DFT results

1. Sc6Co2Ni in Immm: DFT-r2SCAN V/N 18.6 Å³ per atom
2. Ti3Ni2Al in Pmc21: DFT-r2SCAN V/N 14.5 Å³ per atom
3. Ba2CePaN4 in P2/m: DFT-r2SCAN V/N 18.4 Å³ per atom
4. WMn2Pd9 in P4/mmm: DFT-r2SCAN V/N 14.9 Å³ per atom
5. LiBi2MnO6 in R3: r2SCAN+U V/N 11.9 Å³ per atom
6. ScNbAs in P4/nmm: DFT-r2SCAN V/N 18.4 Å³ per atom
7. Pd3AuSn2 in Pmc21: DFT-r2SCAN V/N 17.4 Å³ per atom
8. GdAuSi in P63/mmc: DFT-r2SCAN V/N 21.2 Å³ per atom
9. Sr8PdGa2 in C2/m: DFT-r2SCAN V/N 37.5 Å³ per atom
10. Ba2YZn6 in P6/mmm: DFT-r2SCAN V/N 24.8 Å³ per atom
11. BaVSeS2 in Amm2: DFT-r2SCAN V/N 23.5 Å³ per atom
12. RbRuF6 in R-3m: DFT-r2SCAN V/N 16.2 Å³ per atom